At the r2SCAN level, Cl substituting for C (site 5 of 7) in Ti3TaNb3C7 in R3m (3.57% Cl) (remark: doubtful: the average over energy may be far from the value at the Fermi level itself, and can even change the other way) shows a density of electronic states g(E) within roughly 0.4 eV on either side of the Fermi level of 0.277 states/eV per atom.
According to N12, SrCa2Cu2 in P4/mbm has a density of electronic states g(E) within roughly 0.4 eV on either side of the Fermi level of 0.716 states/eV per atom.
According to PET-OMat-S+D3(BJ) (machine-learned potential), the (11-20) facet of hexagonal ordered Ba<sub>0.5</sub>Ca<sub>0.5</sub>As in P-6m2 (7.1 Å thick layer) has an E<sub>surf</sub> of 0.84 J/m2.
At the HSE06 level, Y4HfRh5 in P4/mmm (remark: doubtful: it includes the strain energy of another functional's geometry) shows an E<sub>form</sub> of -1.04 eV per atom.
According to r2SCAN, substitutional Sn on the Ge site (Sn<sub>Ge</sub>) (8-fold site) in monoclinic HfGe<sub>2</sub> in C2/c (1/20 substitution) has a density of electronic states g(E) within roughly 0.4 eV on either side of the Fermi level of 0.269 states/eV per atom.
At the PBEsol+DMFT level, substitutional Cu on the Mn site (Cu<sub>Mn</sub>) in cubic MnRh<sub>2</sub>Ga in Fm-3m (1/8 substitution) shows a max. long-lived d moment (PM state) of 3.933 Bohr magnetons and a largest instantaneous d-shell magnetic moment of 4.045 Bohr magnetons.
At the PBEsol level, Pb substituting for Sn (site 1 of 3) in Ba2Ir3AgSn4 in C222 (1 in 12) shows a substitution energy E<sub>sub</sub> of 0.87 eV.
At the HSE06 level, substitutional Y on the La site (Y<sub>La</sub>) in rhombohedral La<sub>3</sub>Pt<sub>4</sub> in R-3 (1/12 substitution) (remark: doubtful: it includes the strain energy of another functional's geometry) shows a substitution energy E<sub>sub</sub> of -0.13 eV.
At the HISS level, substitutional In on the Al site (In<sub>Al</sub>) in monoclinic Ti<sub>3</sub>ZnAl in C2/c (1/6 substitution) shows a density of electronic states g(E) within roughly 0.4 eV on either side of the Fermi level of 0.587 states/eV per atom.
According to HSE06+D3, a sheet of Zr2SSe3 in Pmn21 (1 layer) has a cleavage energy E<sub>cl</sub> of 0.23 J/m2.
According to r2SCAN, the (010) facet of orthorhombic MnFe<sub>3</sub>Co in Imm2 (7.0 Å thick layer) (remark: doubtful: the result may owe much to the strain of another method's geometry) has a largest atomic spin magnetic moment of 3.705 Bohr magnetons.
According to HSE06, monoclinic La<sub>2</sub>Ag<sub>2</sub>Sn<sub>3</sub> in P2<sub>1</sub>/m has a density of electronic states g(E) within roughly 0.4 eV on either side of the Fermi level of 0.243 states/eV per atom.
According to r2SCAN, tetragonal SrAg<sub>2</sub>GeSi in I4mm has a density of electronic states g(E) within roughly 0.4 eV on either side of the Fermi level of 0.300 states/eV per atom.
At the DD-RSH-CAM level, cubic spinel CdIn<sub>2</sub>O<sub>4</sub> shows a calculated largest gap near E<sub>F</sub> of 3.644 eV and a calculated electronic gap between occupied and empty levels of 3.644 eV.
According to rev-vdW-DF2, tetragonal ordered ScHf<sub>2.5</sub>Zr<sub>0.5</sub>N<sub>4</sub> in I4/mmm has a density of electronic states g(E) within roughly 0.4 eV on either side of the Fermi level of 0.288 states/eV per atom.
According to optPBE-vdW, Cd substituting for Ga in Zn2Ga in I4/mmm (1 in 9) (remark: doubtful: it includes the strain energy of another functional's geometry) has a substitution energy E<sub>sub</sub> of 0.09 eV.